Calculated properties

Mn replacing Ni in ScNi6Si6 in #162 (1 in 18) was studied in r2SCAN meta-GGA, where its DOS within ~0.4 eV of E_F equals 0.514 states/eV per atom.
Rh3PtAl4 in #47 was studied in AM05, where its DOS within ~0.4 eV of E_F equals 0.315 states/eV per atom.
Ba substituting for Ca in CaPd2P2 in P2/m (1 in 6) was studied in HSE06 hybrid DFT, where its DOS within ~0.4 eV of E_F equals 0.258 states/eV per atom.
Co substituting for Ni in Pd3Ni3In14 in R3m (1 in 6) was studied in r2SCAN meta-GGA, where its DOS within ~0.4 eV of E_F equals 0.304 states/eV per atom.
Sn replacing In (site 2 of 6) in In6GaN2As5 in #8 (1 in 18) was studied in DFT-LDA, where its DOS within ~0.4 eV of E_F equals 0.113 states/eV per atom.
A neutral Sb vacancy in Mg2Pt5Sb in #55 (32-atom cell) was studied in HSE06 hybrid DFT, where its DOS within ~0.4 eV of E_F equals 0.217 states/eV per atom.
Within BEEF-vdW, a neutral Ga vacancy in Ta5GaB2 in #69 (32-atom cell) is found to have a DOS within ~0.4 eV of E_F of 0.595 states/eV per atom.
Mg2Sc6O in Fm-3m was studied in AM05+U, where its DOS within ~0.4 eV of E_F equals 1.151 states/eV per atom.